DFT results

HSE06 hybrid DFT gives monoclinic GaTe [C2/m] a theoretical energy band gap of 1.68 eV. As measured, it has a band gap of 1.8 eV (layered, 0 K).
r2SCAN, against HSE06's band edges predicts that interstitial Cu in Ca4Ti3O10 [Pbca] has an ionization energy of the deepest defect level, measured from the nearer band edge of 1.64 eV.
HSE06 hybrid DFT gives B4F24H16Si6Ti [R3] a theoretical energy band gap of 5.54 eV.
r2SCAN+D4 gives ordered W0.75Mo0.25S2 [P-6m2] a volume of 18.2 A^3/atom.